Simulation summary

Q: What does HSE06 give for neutral interstitial strontium in Sr2AuZn3 (space group Fmmm) (supercell size: 36 atoms, reference: pure elements) (remark: doubtful: it includes the strain energy of another functional's geometry)?
A: The defect formation enthalpy ΔH_f is 2.53 eV.

Q: What does PBEsol give for platinum at the nickel position in Ir7Ni (space group Fm-3m) (site fraction 1/4) (remark: doubtful)?
A: The net spin magnetization integrated over the cell is 2.003 Bohr magnetons and the largest single-site spin moment (m_max) is 0.332 Bohr magnetons.

Q: What does HSE12s give for ScRuNiZn (space group F-43m)?
A: The electronic density of states near the Fermi level (within about 0.4 eV) is 0.405 states/eV per atom.

Q: What does GLLB-SC give for PtBrCl2 (space group C2/c)?
A: The theoretical E_g is 1.82 eV.

Task: estimate the PBEsol result for Bi3SbTe2 (space group C2/c).
Answer: volume per atom 31.9 Å³/atom

Task: estimate the r²SCAN+D3(BJ) result for a sheet of BiSbSe3 (space group Pmn21) (1 layer) (remark: doubtful).
Answer: EA 4.28 eV

Q: What does r²SCAN+rVV10 give for V6WMn (space group P4/mmm)?
A: The volume per atom is 13.0 Å³/atom.

Task: estimate the LDA result for Ag12InSn2 (space group I4/m) (remark: doubtful: it includes the strain energy of another functional's geometry).
Answer: energy relative to the composition-weighted average of Ag4In and Ag4Sn in their I4/m forms -2.583 meV/atom

Q: What does MACE-MPA-0 (machine-learned potential) give for Sc5Sb3AsS (space group Imm2)?
A: The formation energy from the elements is -1.16 eV atom⁻¹.

Q: What does PET-MAD-S 1.6 (machine-learned potential) give for a neutral vacancy on the sulfur sublattice in V4AuC2S (space group P-6m2) (supercell size: 32 atoms, reference: pure elements)?
A: The defect formation enthalpy ΔH_f is 1.80 eV.

Q: What does r²SCAN give for tellurium at the arsenic position (site 1 of 2) in In6GaP5As2 (space group Cm) (site fraction 1/6)?
A: The energy of substitution is 0.93 eV.

Q: What does r²SCAN give for IrCoGe2Si2 (space group C2/m)?
A: The volume per atom is 14.8 Å³/atom.

Task: estimate the r²SCAN result for the (110) surface of NiMoO4 (space group Cmcm) (4.7 Å film).
Answer: net magnetic moment μ 0.33 μB per atom

Q: What does PBEsol give for CoNi2Cu(110) (space group P4/mmm) (d_slab = 3.5 Å)?
A: The net magnetic moment μ is 0.79 μB per atom.

Q: What does PBEsol give for InGa4As4Sb (space group Imm2)?
A: The Voigt–Reuss–Hill shear modulus is 35.43 GPa, the modulus of elasticity (Hill average) is 89.18 GPa, the Poisson's ratio ν_H in the Hill approximation is 0.259, the empirically predicted hardness H_V is 5.350 GPa, the longitudinal wave speed c_L in a polycrystal is 4.471 km s⁻¹ and the transverse wave speed c_T in a polycrystalline solid is 2.552 km s⁻¹.

Q: What does r²SCAN+D3(BJ)-ATM give for selenium at the arsenic position (next to 1 Al and 3 Ga) in Ga3Al3P4As2 (space group Pm) (site fraction 1/4)?
A: The theoretical largest eigenvalue gap in the neighborhood of the Fermi level is 1.572 eV and the theoretical electronic gap between occupied and empty levels is 0.000 eV.

Task: estimate the r²SCAN+rVV10 result for AlInB2Sb3As (space group Cm).
Answer: density 5.427 g/cc, average distance from each atom to its closest neighbor 2.337 Å, cell parameter a 28.05 Å, cell length b 3.954 Å, cell length c 6.869 Å and angle β between the conventional lattice vectors a and c 104.2 °

Q: What does HSE06 give for a (100) slab of Sc3SiSe (≈15-Å-thick layer with the outermost Sc substituted by Y, indices in the ordered crystal's lattice basis)?
A: The electronic density of states near the Fermi level (within about 0.2 eV) is 0.598 states/eV per atom.

Q: What does r²SCAN+D3(BJ)+SOC give for neutral antisite indium on the scandium sublattice in Sc2Pt2In (space group P4/mbm) (supercell size: 30 atoms, reference: pure elements) (remark: doubtful: it includes the strain energy of another functional's geometry)?
A: The defect formation enthalpy ΔH_f is 1.74 eV.

Task: estimate the r²SCAN result for copper at the palladium position in YPdZnGe2 (space group I-4m2) (site fraction 1/5).
Answer: cell parameter a 4.097 Å, cell length c 10.65 Å, average distance from the dopant site to its 4 nearest neighbors 2.452 Å and per-atom volume change ΔV/V_0 -0.557 %

Q: What does PBEsol give for TaWCr2(110) (space group Fm-3m) (d_slab = 6.4 Å)?
A: The electronic density of states near the Fermi level (within about 0.2 eV) is 1.361 states/eV per atom.

Task: estimate the r²SCAN result for ordered Hf0.5Ti2.5N2 (space group P-1).
Answer: electronic density of states near the Fermi level (within about 0.4 eV) 0.513 states/eV per atom

Q: What does LDA give for YRh2Sn(100) (space group I4/mmm) (d_slab = 8.9 Å) (remark: doubtful: it includes the strain energy of another functional's geometry)?
A: The γ_surf is 1.46 J/m^2.

Q: What does r²SCAN give for a neutral Ir vacancy (site 6 of 8) in TaVIr2Ge2 (space group Pm) (48-atom cell)?
A: The theoretical electronic gap between occupied and empty levels is 0.249 eV.

Q: What does r²SCAN+rVV10 give for a neutral vacancy on the bismuth sublattice in K4Ag2SbBi (space group Amm2) (32-atom simulation cell) (remark: doubtful: the moment doesn't fit the electron count, so bands are partly filled on this k-mesh)?
A: The theoretical largest eigenvalue gap in the neighborhood of the Fermi level is 0.820 eV and the theoretical electronic gap between occupied and empty levels is 0.000 eV.

Task: estimate the r²SCAN result for Pd4Cu3Ga2(10-10) (space group P-3m1) (d_slab = 10.9 Å).
Answer: γ_surf 1.63 J/m^2

Q: What does HSE12 give for VOF(001) (space group P4_12_12) (d_slab = 7.6 Å) (remark: doubtful: this k-mesh is coarse for a metal)?
A: The EA is 2.67 eV.

Task: estimate the PBEsol result for Ag substituting for Ga in D03 Fe3Ga (space group Fm-3m) (1 in 8).
Answer: electronic density of states near the Fermi level (within about 0.4 eV) 1.012 states/eV per atom, spin polarization around the Fermi energy -29.57 %, net spin magnetization integrated over the cell 48.86 Bohr magnetons and largest single-site spin moment (m_max) 2.431 Bohr magnetons

Task: estimate the HSE06 result for LiFeSn2O6(001) (space group C2/c) (d_slab = 11.0 Å) (remark: not the ground state).
Answer: net magnetic moment μ 0.50 μB per atom

Q: What does PBEsol give for FePd2Cu(110) (space group P4/mmm) (d_slab = 7.7 Å)?
A: The work function is 4.85 eV.

Q: What does HSE06 give for Y2SnN (space group R-3m)?
A: The electronic density of states near the Fermi level (within about 0.2 eV) is 0.226 states/eV per atom and the ⟨v_F⟩ is 6.984 10⁵ m/s.

Q: What does HSE06 give for Na4NpO5 (space group I4/m)?
A: The theoretical E_g is 4.08 eV.